DFT results

At the DD-PBE0 level, substitutional F at the O site in amorphous InGaZnO4 (at an O site originally bonded to Ga at 1.81 Å, Zn at 2.00 Å, In at 2.10 Å) (remark: a learned potential made the glass; not checked against measurements; one site in one model) shows a Fermi level, counted upwards from the conduction band minimum, at which the ion takes two electrons and parts into a neutral O vacancy and a distant ion (charge +1) of -0.05 eV.
At the r2SCAN with a full core hole level, an O atom (neighbours In at 2.06 Å (which has 5 O), In at 2.06 Å (5 O), In at 2.11 Å (6 O); 2.77 Å from the defect) at an O vacancy (charge 0; the missing O was bonded to 3 In and 1 Ga; nearest metals Ga at 1.5 Å, In at 2.0 Å, In at 2.4 Å, In at 2.5 Å and Ga at 3.5 Å) in indium gallium oxide (amorphous, 1 In per 1 Ga) (1 eV broadening, energy scale calibrated to ZnO's measured peak) (remark: not checked against measurements; a learned potential made the glass) shows an O K-edge XANES peak height (absolute cross section, peak 1 of 3) of 1.15 Mb, a σ_peak (O K-edge, 2nd of 3 peaks) of 0.61 Mb and an O K-edge XANES peak cross-section (peak 3 of 3) of 0.57 Mb.
At the LAK on r2SCAN geometries level, an In atom (neighbours O at 2.11, 2.20, 2.21, 2.25 and 2.40 Å; H at 1.85 Å; nearest metal Ga at 3.16 Å; 1.85 Å from the defect) at interstitial H (charge -1; as H on metal; nearest metals In at 1.8 Å, In at 1.9 Å, In at 2.7 Å, In at 3.0 Å and Zn at 3.2 Å) in amorphous indium gallium zinc oxide with an atomic ratio of In:Ga:Zn = 3:2:1 (remark: such values missed their lab check, which had only other elements; a learned potential made the glass; usually not the lowest form at this charge) shows an indium-115 quadrupolar coupling C_Q of -248 MHz and an asymmetry parameter η of the electric field gradient tensor of 0.67.
At the DFT-HSE06 level, an isolated Ti adatom on a freestanding 2H-phase MoS2 monolayer biaxially stretched by 2% (remark: such values missed their lab check) shows an ε(+/2+) − Ev of 0.38 eV, an Ec − ε(+/2+) of 1.37 eV, a CTL (+2/+1) w.r.t. vacuum of -5.90 eV, an ε(0/+) − Ev of 0.85 eV, an Ec − ε(0/+) of 0.90 eV and a CTL (+1/0) w.r.t. vacuum of -5.42 eV.
According to r2SCAN+rVV10, ZnEt2 adsorbed on Ge(110), with one H on each top Ge atom (coverage 0.74 per nm², intact) has a Bader charge on the adsorbate (net, positive for electron loss) of -0.02 e and a VL shift upon adsorption of 0.00 eV.
According to PBE0-D3(BJ)/SMD//B3LYP-D4, F⁻-induced In–N bond scission in the InN model cluster In(OH)F(H2O)-NHIn(OH)2(H2O) in water (3 further explicit waters, etchant at 1 mol/L, a path on which the metal first binds the new group) (remark: this method missed its lab check; includes the metal's uptake of water; the metal may hold too few waters; forms with a further bridge, which can be much lower, were left out) has a Gibbs free energy of association of the separated reactants into the reactant complex at 25 °C of -12.5 kJ mol⁻¹, a ΔG(TS1) vs. separated reactants (In-F forms, In-O breaks, 25 °C) of 21.3 kJ mol⁻¹ and a Gibbs free energy of the product complex relative to the separated reactants at 25 °C of -24.8 kJ mol⁻¹.
At the r2SCAN+rVV10 level, the reaction NH2* → NH* + H* (decomposition of an adsorbed fragment; the group's H moves to a surface C atom that is bonded to its site) at the two atoms of one dimer (C-NH2 and bare C) on otherwise H-terminated diamond(001)-(2×1) surface (1.01 nm² cell) shows a H-C internuclear distance across the new bond in the optimized product structure of 1.09 angstrom.
According to PBEsol ΔSCF on r2SCAN geometries, the complex formed by a Ga vacancy and a Mg atom occupying a Ga lattice site in zinc blende gallium monoarsenide (No. 216) (charge -2, atom: Mg with 4 As at 2.55 to 2.73 Å, part of the defect) (remark: such values missed their lab check, which had only other elements; one k-point can split like atoms by about 0.3 eV; the frozen core may make Mg's shifts 10 to 20% too large; less sure, as charge may have moved towards the hole) has a Mg 2p core-level shift with respect to Mg_Ga in the -1 charge state of 0.35 eV.
At the PBEsol on HSE06 geometries level, an Os atom occupying a Ge lattice site in argutite (germanium oxide) (charge 0, spin 1, about D2h symmetry, nucleus: Ge with 6 O at 1.86 to 1.91 Å, 3.46 Å from the atom with the most spin, mean of 4 alike) (remark: the isotropic part lacks core polarization) shows an isotropic ⁷³Ge hyperfine constant of -5.01 MHz and a ⁷³Ge axial hyperfine parameter b (defined by A∥ = a + 2b) of -0.21 MHz.
At the ωB97X-D3(BJ) level, the gas-phase insertion Mo((CH3)3CN)2Cl2 + SiF2 → Mo((CH3)3CN)2(SiClF2)Cl shows an interatomic distance of the former Mo–Cl bond in the product of 3.73 angstrom, a Mayer bond order (MBO) of the cleaved Mo–Cl bond in the product of 0.06, a length of the newly formed Mo–Si bond in the product of 2.47 angstrom, a Mayer bond order of the new Mo-Si bond in the product of 0.91, a length of the newly formed Si–Cl bond in the product of 2.05 angstrom and a Mayer bond order of the new Si-Cl bond in the product of 1.16.
At the ωB97M-V//ωB97X-D3(BJ) level, gaseous Pt(CO)2(py) (name: dicarbonyl(pyridine)platinum) shows an E(cation, optimized) − E(cation, neutral geometry) of -1.16 eV and a change in anion energy upon optimization from the neutral structure to loosely bound fragments of -0.45 eV.
At the DD-RSH-CAM level, a Cd atom occupying a Sc lattice site in ordered Sc0.125Al0.875N (No. 8) (an ordered alloy) (remark: this charge state isn't settled) shows a distance between Cd and its nearest neighbor N in the +2 charge state of 2.15 angstrom, a displacement of Cd from the lattice site in charge state +2 of 0.02 angstrom, a distance between Cd and its nearest neighbor N in the +1 charge state of 2.07 angstrom, a displacement of Cd from the lattice site in charge state +1 of 0.10 angstrom, a distance between Cd and its nearest neighbor N in the 0 charge state of 2.11 angstrom and a displacement of Cd from the lattice site in charge state 0 of 0.12 angstrom.
According to HSE06 ΔSCF on r2SCAN+rVV10 geometries, a surface Al atom (bonded to 3 N, and to C of the adsorbate; level with the adsorbate-free surface's top heavy atom) beside intact adsorbed GaEt3 on bare AlN(10-10) (coverage 1.08 per nm²) (remark: its lab check passed, but had no case like this; at best metastable, as a reacted form is lower) has an EB(Al 2p3/2) − EB(substrate Al 2p3/2) of 0.61 eV.
At the r2SCAN+rVV10 level, the band of the bend of OH bonded to La (one mode per cell) at the reacting site before the step La-O-H* + Hf(NMe2)4 → La-O-Hf(NMe2)3* + HNMe2 (earlier: LaCp3 binds at O-H and loses Cp as CpH, then H2O replaces the grafted group's Cp with OH, releasing CpH (twice)) on (101) surface of α-cristobalite SiO2 with 4.9 Q³ silanols/nm² (1.6 nm² cell) (remark: such values missed their lab check in r2SCAN+rVV10; other bonds also changed, which the equation doesn't show; less sure, as it couples to atoms that were held) shows a harm. freq. of 422 cm-1 and a vibrational wavenumber in the harmonic approximation with hydrogen exchanged for deuterium of 309 cm-1.
According to r2SCAN on HSE06 geometries, Ag in an interstitial position in beta-trisilicon tetranitride (No. 176) (charge -2, spin 1/2, about Cs symmetry, nucleus: N with 3 Si at 1.67 to 1.74 Å, 3.98 Å from the atom with the most spin) (remark: this charge is never the stable one; in a test radical the isotropic part was over 25% off the all-electron value) has a ¹⁴N isotropic hyperfine coupling constant of 7.34 MHz and a ¹⁴N dipolar HFCC A_dip (A∥ = A_iso + 2A_dip) of 0.58 MHz.
According to DFT-r2SCAN, an In atom (neighbours O at 2.10, 2.17, 2.17 and 2.39 Å; H at 1.79 Å; nearest metal Zn at 3.02 Å; 1.79 Å from the defect) at an O vacancy with one H 2.7 Å away (charge -1; as H on metal; the missing O was bonded to 2 In and 2 Zn; the metals nearest to the vacant site are In at 1.7 Å, Zn at 1.9 Å, In at 2.0 Å, Zn at 2.7 Å and Ga at 3.6 Å) in amorphous In-Ga-Zn oxide (In:Ga:Zn = 5:1:6) (remark: not checked against measurements; a learned potential made the glass; it may ionize in a larger cell; metals trap two of the electrons, and in HSE06 such forms are almost never as stable as charge +1; without the cell's charged background, about 0.2 eV higher per unit of positive charge; with the core hole its sign may differ) has an In 1s binding energy shift in the initial-state approximation, relative to the In mean in the pristine film of 0.24 eV and an initial-state ΔBE(In 1s) vs. the same atom without the defect of 0.04 eV.